Calculated properties

crystal & space group & system & theory & remark & result & measured \\
\hline
AgIn$_3$ & P6$_3$/mmc & - & PBEsol & - & ρ 7.170 g/cc; mean distance to the closest neighbouring atom 2.859 Å; lattice parameter along the a axis 8.959 Å; c lattice constant 3.014 Å; average Ag-site bond length (8 nearest neighbors) 2.898 Å & - \\
BaK$_2$S$_2$ & P-3m1 & - & MACE-MPA-0 (machine-learned potential) & - & elastic stiffness constant C$_{44}$ 13.97 GPa; Poisson's ratio (Hill) 0.283; longitudinal sound speed in the polycrystalline material 3.814 km s⁻¹; transverse wave speed c$_T$ in a polycrystalline solid 2.097 km s⁻¹; Debye temperature (elastic) 216.3 K & - \\
cobalt monoaluminide & Pm-3m & cell parameters taken from RuAl & LAK & - & calculated E$_g$ 0.00 eV & unstrained CoAl (Pm-3m): band gap 0 eV (metallic, no gap) \\
Cd$_2$PI & R3m & uniaxial [1-100] strain of +3% & PBEsol & - & lattice parameter along the a axis 4.423 Å; c lattice constant 22.49 Å; ρ 5.118 g/cc; mean distance to the closest neighbouring atom 2.590 Å; minimum first-shell coordination distance d$_{min}$ of P 2.437 Å; maximum first-shell bond length around phosphorus 2.536 Å & - \\
MgCdZnO$_3$ & P3m1 & - & GW (G0W0@PBE) & - & calculated E$_g$ 2.37 eV & - \\
CoPt$_2$NiV$_4$ & Pm & - & LDA & - & electronic DOS in a window of about ±0.2 eV centered on the Fermi energy 1.308 states/eV per atom; largest on-site spin moment 0.001 μ_B & - \\
Y$_3$CdAlS$_7$ & P6$_3$ & under biaxial strain of +1.5% in the (0001) plane & PBE0@PBE & - & calculated minimum vertical band gap 4.096 eV & - \\
SrCaHfZrO$_6$ & F-43m & under an applied pressure of 12 GPa & RPBE & - & calculated E$_g$ 3.70 eV & - \\
antimony(III) selenide & Pnma & - & PBE+D3(BJ) & - & calculated minimum vertical band gap 0.815 eV & smallest direct gap 1.22 eV \\
LaYCr2O6 & P4/mmm & - & PBE & not the ground state & ρ 6.180 g/cc; mean distance to the closest neighbouring atom 2.079 Å; lattice parameter along the a axis 3.860 Å; c lattice constant 7.715 Å; average Cr-site bond length (6 nearest neighbors) 1.930 Å & - \\
Mg$_2$GeSe$_6$S & - & two-dimensional crystal & vdW-DF & doubtful & ionization energy 6.16 eV & - \\
In$_3$GaH$_{12}$ & R-3m & - & SevenNet-0 (machine-learned potential) & - & softest optical mode frequency at q = 0 (negative if unstable) 42.25 cm-1 & - \\
CdIn$_2$SnO$_6$ & P-6m2 & - & WC & doubtful: it includes the strain energy of another functional's geometry & ΔH$_f$ -1.34 eV atom⁻¹ & - \\
cubic Rb$_3$Bi & - & - & PBEsol & doubtful: the gap is so narrow that the bands may be crossed or inverted & calculated minimum vertical band gap 0.265 eV & - \\
In$_2$Ag$_3$Bi$_2$ & C2/m & - & PET-OMat-S (machine-learned potential) & - & softest optical mode frequency at q = 0 (negative if unstable) 24.06 cm-1 & - \\
CuPt-ordered InGaAs2 & R3m & +2.4% biaxial strain in the (0001) plane & PET-OMat-S (machine-learned potential) & without LO-TO splitting & highest phonon wavenumber at q = 0 (without LO–TO splitting) 228 cm-1 & - \\